the gas-phase dissociation SiH2Me2 → SiH2Me + CH3 was studied in r2SCAN-D4//ωB97X-D3(BJ) (remark: not checked against measurements), where its bond dissociation energy D_0 equals 3.52 eV.
Within CCSD(T)//ωB97X-D3(BJ), the gas-phase dissociation InH(OtBu) → InH + OtBu (remark: not checked against measurements) is found to have a bond dissociation energy D_0 of 1.98 eV.
the dissociation of gaseous Pb(OH)₃ into Pb(OH)₂ and OH was studied in B2GP-PLYP-D3(BJ)//ωB97X-D3(BJ) (remark: not checked against measurements), where its bond dissociation energy D_0 equals 0.80 eV.
Within r2SCAN-D4//ωB97X-D3(BJ), the gas-phase dissociation GaMe3(OH2) → GaMe3 + H2O (remark: not checked against measurements) is found to have a bond dissociation energy D_0 of 0.42 eV.
Within CCSD(T)//ωB97X-D3(BJ), the gas-phase dissociation 4-MeC6H4NH2 → C7H7 (SMILES Cc1cc[c]cc1) + NH2 (parent molecule: 4-methylaniline) (remark: not checked against measurements) is found to have a bond dissociation energy D_0 of 4.40 eV.
Within B2GP-PLYP-D3(BJ)//ωB97X-D3(BJ), the dissociation of gaseous HfF₂(OH)₂ into HfF₂(OH) and OH (remark: not checked against measurements) is found to have a bond dissociation energy D_0 of 5.76 eV.
Within r2SCAN-D4//ωB97X-D3(BJ), Cl atom loss from gaseous TeCl₂ to form TeCl (remark: not checked against measurements) is found to have a bond dissociation energy D_0 of 2.56 eV.
Within PBE0-D3(BJ)//ωB97X-D3(BJ), the gas-phase dissociation Si(iBu)Cl2 → Si(iBu)Cl + Cl (remark: not checked against measurements) is found to have a bond dissociation energy D_0 of 3.58 eV.
the gas-phase dissociation YCp2 → YCp + Cp was studied in r2SCAN-D4//ωB97X-D3(BJ) (remark: not checked against measurements; a ground state's spin is unsure), where its bond dissociation energy D_0 equals 4.46 eV.
Within r2SCAN-D4//ωB97X-D3(BJ), the gas-phase dissociation HfCpF3 → HfCpF2 + F (remark: not checked against measurements) is found to have a bond dissociation energy D_0 of 6.72 eV.
Within PBE0-D3(BJ)//ωB97X-D3(BJ), the gas-phase dissociation GaH2Me → GaH2 + CH3 (remark: not checked against measurements) is found to have a bond dissociation energy D_0 of 3.13 eV.
the gas-phase dissociation GaMeI2 → GaI2 + CH3 was studied in B2GP-PLYP-D3(BJ)//ωB97X-D3(BJ) (remark: not checked against measurements), where its bond dissociation energy D_0 equals 2.91 eV.
F atom loss from gaseous TiF(OH)₃ to form Ti(OH)₃ was studied in B2GP-PLYP-D3(BJ)//ωB97X-D3(BJ) (remark: not checked against measurements), where its bond dissociation energy D_0 equals 5.80 eV.
Within PBE0-D3(BJ)//ωB97X-D3(BJ), the gas-phase dissociation VCl3(OEt) → VCl3 + OEt (remark: not checked against measurements; a structure keeps a stray imaginary mode) is found to have a bond dissociation energy D_0 of 3.13 eV.
Within ωB97M-V//ωB97X-D3(BJ), the gas-phase dissociation BCl2(AsH3) → BCl(AsH3) + Cl (remark: not checked against measurements; a ligand is only loosely held, with no true bond) is found to have a bond dissociation energy D_0 of 3.73 eV.
the dissociation of gaseous RuBr(CO)₄ into RuBr(CO)₃ and CO was studied in ωB97M-V//ωB97X-D3(BJ) (remark: not checked against measurements), where its bond dissociation energy D_0 equals 0.92 eV.